Computed values

* orthorhombic Ru2CuAl3 in Cmmm, #65, at 2.5 gigapascals: HSE06 theoretical band gap 0.00 eV
* ScIn2N3 in Imm2: DSH theoretical band gap 2.33 eV
* cubic Au3TaSe4 in P-43m, #215: r2SCAN (remark: doubtful: two programs disagree under PBEsol) mean linear thermal expansion coefficient at 300 K 11.60 10⁻⁶/K, mean Grüneisen parameter at 300 K 0.803
* monoclinic Zn3In3As2PTe3 in Cm, #8: HISS mean electron effective mass 0.09 m_e
* tetragonal LaNiGe in I41md, #109, constrained to the LaIrGe lattice: PBEsol density of states within about 0.2 eV of the Fermi level 0.816 states/eV per atom, Drude plasma energy (mean over directions) 2.563 eV, Drude plasma energy (in the basal plane) 2.764 eV, Drude plasma energy (along c) 2.105 eV, resistivity times mean free path, ρλ (mean over directions) 21.27 10⁻¹⁶ Ω m², resistivity times mean free path, ρλ (in the basal plane) 17.57 10⁻¹⁶ Ω m²
* monoclinic AlIn3GeO8 in Cm, #8: r2SCAN hole mass (harmonic mean over directions) 1.728 m_e
* MgCu2Cd in Fm-3m, on the lattice of MgCu2In: mBEEF density of states within about 0.2 eV of the Fermi level 0.262 states/eV per atom, mean Fermi velocity 12.97 10⁵ m/s
* tetragonal SrRuIrAs2 in I-4m2, #119: LDA density of states within about 0.2 eV of the Fermi level 0.392 states/eV per atom